r2SCAN meta-GGA predicts that Ti6C4P (#63) has a ħω_p of 2.35 eV, an rms Fermi velocity ⟨v_F²⟩^(1/2) of 3.44 ×10⁵ m/s, a resistivity–mean free path product (ρλ) of 32.0 ×10⁻¹⁶ Ω m², a lowest Drude plasma frequency of 1.43 eV, a highest plasma frequency ω_p in any direction of 2.71 eV and a figure of merit ρλ along the optimal transport axis of 22.8 ×10⁻¹⁶ Ω m².